rupture of the Si–N linkage upon OH⁻ attack on Si(NHSiH3)(OH)2–NHSiH3 (a molecular model of silicon nitride) in aqueous media, associative pathway, 3 additional explicit waters, etchant concentration 1 mol/L | PBE0-D3(BJ)/SMD//B3LYP-D4 (remark: this method missed its lab check) | G(reactant complex) − G(separated reactants) at 25 °C: -14.9 kJ mol⁻¹ | ΔG_TS1 relative to the sum of the isolated reactants (Si–O bond making, T = 25 °C): 55.2 kJ mol⁻¹ | free energy of intermediate 1 (adduct) at 25 °C with respect to the separated reactants: 23.0 kJ mol⁻¹ | G(TS2) − G(separated reactants) for H transfer at 25 °C: 49.1 kJ mol⁻¹ | Gibbs free energy of the second intermediate (adduct) relative to the separated reactants at 25 °C: 39.5 kJ mol⁻¹ | Gibbs energy of the third activated complex (breaking of the Si-N bond and transfer of H) minus that of the separated reactants at 25 °C: 39.8 kJ mol⁻¹
In(OH)2(H2O)-OSi(OH)3 + OH⁻ reaction in water (In–O bond breaking, In silicate cluster model), 3 additional explicit water molecules, 1 M etchant, hydrolysis | LC-ωPBE-D3(BJ)/SMD//B3LYP-D4 (remark: this method missed its lab check; includes the metal's uptake of water; the metal may hold too few waters; forms with a further bridge, which can be much lower, were left out) | G(reactant complex) − G(separated reactants) at 25 °C: -49.0 kJ mol⁻¹ | free energy barrier to In–O bond breaking measured from the isolated reactants at 25 °C: -28.7 kJ mol⁻¹ | ΔG of the product complex vs. separated reactants (25 °C): -34.5 kJ mol⁻¹